Simulation summary

crystal	system	theory	remark	E_m of the Co–vacancy complex on Rh sites, ∥ [-101] [eV]	E_m of the Co–vacancy complex on Rh sites, ∥ [1-21] [eV]
migration of cobalt in the plane of the coincidence interface between Rh(111) and the Ti-terminated (111) face of TiN	matched at 16:13 surface cells, rotated by 13.9°, TiN strained by -0.4% and -0.4%	r2SCAN	this method missed its lab check; an idealized interface	1.73	1.73